Calculated properties

## Ti3RuO8 [Immm, #71]
PBEsol+U results
remark: has imaginary modes
electronic permittivity: 8.98
refractive index: 3.00
birefringence: 0.207
reflectance below the gap: 0.250
electronic polarisability: 21.7 Å³ per formula unit
highest polar longitudinal frequency: 767 cm-1

## LaSi3N5 [P212121]
r2SCAN meta-GGA results
energy above hull: 0.0 meV/atom
cohesive energy: 6.13 eV/atom
density: 4.56 g/cm³

## 3R-WSe2 [R3m], holes
r²SCAN with spin–orbit coupling results
remark: The undoped crystal's own electrons and holes change the coefficient by 10 μV/K or more up to 10¹⁸ per cm³ at 900 K, and the second set's often at heavier doping and lower temperature too. Those values hang on the gap, and on giving electrons and holes the same relaxation time. r2SCAN usually makes a gap too narrow. HSE06 gives these bands a gap of 1.36 eV
highest power factor over relaxation time (with a coefficient of at least 100 microvolt per K, 300 K): 8.7 ×10¹⁰ W/(m K² s)

## CaMgIn4S8 [R3m, #160]
HSE06 with spin–orbit coupling results
undoped conductivity over relaxation time (900 K): 0.00085 ×10¹⁸ per Ω m s

## HgAl2Se4 [Fd-3m]
r2SCAN meta-GGA results
highest polar longitudinal frequency: 367 cm-1

## TiW3 [Fm-3m, #225]
r2SCAN meta-GGA results
root mean square Fermi speed: 0.65 ×10⁶ m/s
coupling weighted logarithmic mean phonon energy: 18 meV
coupling weighted root mean square phonon energy: 22 meV
lambda times mean square phonon energy: 180 meV²
phonon energy below which half of lambda lies: 19 meV
highest phonon energy: 38 meV

## rubidium carbonate (Rb2CO3) [P21/c, #14]
r2SCAN meta-GGA results
remark: without LO-TO splitting
highest zone-center phonon: 1465 cm-1

## ErMoO4F [P21/c, #14]
r2SCAN meta-GGA results
rms displacement along one axis at 0 K (Er): 0.031 Å
rms displacement along one axis at 0 K (Mo): 0.034 Å
rms displacement along one axis at 0 K (O): 0.061 Å
rms displacement along one axis at 0 K (F): 0.062 Å

## AgGaSiSe4 [I-4, #82]
r²SCAN and r²SCAN+rVV10 results
electronic permittivity: 6.95
ionic permittivity: 2.56
refractive index: 2.64
birefringence: 0.010
reflectance below the gap: 0.203
electronic polarisability: 26.9 Å³ per formula unit

## ZnInAsTe [R3m, #160]
r²SCAN+rVV10 results
mean on site force constant (Zn): 90 N/m
mean on site force constant (In): 128 N/m
mean on site force constant (As): 159 N/m
mean on site force constant (Te): 118 N/m

## LuNiAl2 [Cmcm, #63]
r2SCAN meta-GGA results
rms displacement along one axis at 298 K (Lu): 0.075 Å
rms displacement along one axis at 298 K (Ni): 0.072 Å
rms displacement along one axis at 298 K (Al): 0.078 Å

## Ba3P6O6N8 [P-3, #147]
r2SCAN meta-GGA results
rms displacement along one axis at 298 K (Ba): 0.090 Å
rms displacement along one axis at 298 K (P): 0.061 Å
rms displacement along one axis at 298 K (O): 0.085 Å
rms displacement along one axis at 298 K (N): 0.077 Å

## RbW3Cl9 [P-3, #147]
HSE06 hybrid DFT results
electronic permittivity: 3.79
refractive index: 1.95
birefringence: 0.006
reflectance below the gap: 0.103
electronic polarisability: 39.2 Å³ per formula unit

## α-magnesium sulphate, temperature: 600 K
r2SCAN meta-GGA results
frequency below which heat is carried (50%): 120 cm-1
frequency below which heat is carried (90%): 277 cm-1

## NaErO2 [R-3m, #166], temperature: 600 K
r2SCAN meta-GGA results
lattice thermal conductivity (a): 5.9 W/(m K)
lattice thermal conductivity (b): 5.9 W/(m K)
lattice thermal conductivity (c): 2.1 W/(m K)

## Y5Nb2O12 [C2/m]
r2SCAN meta-GGA results
rms displacement along one axis at 298 K (Y): 0.066 Å
rms displacement along one axis at 298 K (Nb): 0.068 Å
rms displacement along one axis at 298 K (O): 0.078 Å

## LaInTeO6 [P-31c, #163]
r2SCAN meta-GGA results
rms displacement at 298 K (O, c): 0.095 Å
rms displacement at 298 K (O, perpendicular to c): 0.090 Å

## LiLa(CN2)2 [P21/m, #11]
r2SCAN meta-GGA results
vibrational free energy (50 K): 104 meV/atom
vibrational free energy (100 K): 102 meV/atom
vibrational free energy (200 K): 94 meV/atom
vibrational free energy (298 K): 79 meV/atom
vibrational free energy (600 K): 2 meV/atom
vibrational free energy (1000 K): -150 meV/atom

## scheelite-type samarium(III) arsenate
r2SCAN meta-GGA results
rms displacement at 298 K (Sm, c): 0.061 Å
rms displacement at 298 K (Sm, perpendicular to c): 0.065 Å
rms displacement at 298 K (As, c): 0.063 Å
rms displacement at 298 K (As, perpendicular to c): 0.056 Å
rms displacement at 298 K (O, c): 0.080 Å
rms displacement at 298 K (O, perpendicular to c): 0.080 Å

## YNbPt2Sn2 [Pmn21, #31]
r2SCAN meta-GGA results
remark: signs depend on the cell's orientation
electrons' part of the Pockels coefficient (r51): -0.27 pm/V
electrons' part of the Pockels coefficient (r33): 0.40 pm/V
electrons' part of the Pockels coefficient (r13): -0.27 pm/V
electrons' part of the Pockels coefficient (r23): 0.49 pm/V
electrons' part of the Pockels coefficient (r42): 0.48 pm/V

## calcium gluconate (C12H22CaO14) [C2, #5], p-type carriers
HSE06 with spin–orbit coupling results
Seebeck coefficient at 600 K (doping 1e+18 per cm³): 746 μV/K
Seebeck coefficient at 600 K (doping 1e+19 per cm³): 548 μV/K
Seebeck coefficient at 600 K (doping 1e+20 per cm³): 350 μV/K
Seebeck coefficient at 600 K (doping 1e+21 per cm³): 156 μV/K

## MgAlBO4 [Pnma, #62], temperature: 600 K
r2SCAN meta-GGA results
median free path (heat carriers): 16 nm
median speed (heat carriers): 5.5 km/s
median lifetime (heat carriers): 2.6 ps

## BaFeTeO6 [P312, #149]
r²SCAN+U and HSE06 results
static dielectric constant: 13.0

## MgHgSe2 [P3m1, #156], p-type carriers
r²SCAN with spin–orbit coupling results
remark: The undoped crystal's own electrons and holes change the coefficient by 10 μV/K or more up to 10¹⁸ per cm³ at 600 K and up to 10¹⁹ at 900 K, and the second set's often at heavier doping and lower temperature too. Those values, of which some even have their sign reversed, hang on the gap, and on giving electrons and holes the same relaxation time. r2SCAN usually makes a gap too narrow. HSE06 gives these bands a gap of 1.03 eV
Seebeck coefficient at 600 K (doping 1e+18 per cm³): 597 μV/K
Seebeck coefficient at 600 K (doping 1e+19 per cm³): 415 μV/K
Seebeck coefficient at 600 K (doping 1e+20 per cm³): 234 μV/K
Seebeck coefficient at 600 K (doping 1e+21 per cm³): 91 μV/K